{"formula": "cubic LuCo4Au intermetallic", "sg": "F-43m", "xc": "DFT (r2SCAN)", "frequency of the lowest Γ-point optical mode (negative values denote imaginary frequencies) [1/cm]": 90.71}